Ru(acac)3* → Ru(acac)2* + acac* on Ru(0001), acac: acetylacetonate
functional: r²SCAN+rVV10//rev-vdW-DF2
remark: this method puts whole depositions too far uphill; an adsorbed state has a lower form, perhaps behind a barrier
reaction energy (each species adsorbed separately): -2.05 eV